{"compound": "ZrSiO4", "space_group": "I41/amd", "system": "F on O's site next to a vacancy of Zr, charge 0, spin 1/2, about C1 symmetry, nucleus: O with 1 Si at 1.61 Å and 2 Zr at 2.14 to 2.28 Å, 2.71 Å from the atom with the most spin", "method": "r2SCAN on HSE06 geometries", "remark": "this charge is never the stable one", "spin-up minus spin-down electron count in the atom's Voronoi cell [electrons]": 0.031}
{"compound": "Bi-doped 4H-SiC (P6₃mc, 1.56% of C sites substituted, 7.6×10²⁰ cm⁻³)", "system": "periodic array of neutral dopants, site beside 4 Si (hexagonal), at the undoped r2SCAN lattice, site symmetry 3m, no spin-orbit coupling", "method": "TASK on r2SCAN geometries", "remark": "not checked against measurements; another form is close in energy, and other methods may prefer it", "Fermi level relative to the conduction band minimum in the rigid-band model of the undoped host with the same number of electrons [eV]": 0.336, "DOS at the Fermi level in the rigid-band approximation (undoped host, same electron density) [per eV per cm³]": 5.2e+21}